DFT results

Formula; System; Functional; Remark; Vertical charge transition level above the In0.5Ga0.5As VBM (charge 0 → -1) [eV]; E_rel (q: 0 → -1, after the vertical transition) [eV]; Mass-weighted distortion ΔQ (0/-1) [amu^½ Å]
near-interface V_In in a pseudomorphic In0.5Ga0.5As/InP(001) heterostructure; 8.1 Å from interface 1 on the In0.5Ga0.5As side, site with 4 As neighbors; HSE06; "one site in one model; a metastable level; the defect moves or rebonds away from this site; this method missed its lab check; includes rebonding"; 0.85; 0.56; 22.4